Computed values

La2LiAg3 [R-3m] was studied in vdW-DF-C09, where its average volume per atom equals 22 Å^3/atom. Within PBEsol, C49 zirconium disilicide (001) (3.7 Å film) is found to have a mean distance to the closest neighbouring atom of 2.479 Å, a film thickness (nucleus to nucleus) of 2.067 Å and a closest atom–atom distance of 2.341 Å. SnSiGeO6 [P1] was studied in HSE06, where its calculated widest DOS gap near the Fermi level EF equals 4.933 eV and its calculated energy gap between occupied and unoccupied states equals 4.933 eV. β-silicon nitride (0001) (4.4 Å film) was studied in LDA (remark: doubtful: it includes the strain energy of another functional's geometry), where its surface formation energy equals 3.4 J m-2. Measurements on Si3N4 (phase not stated) find a mean surface energy of 1.8 J/m² (clean powder).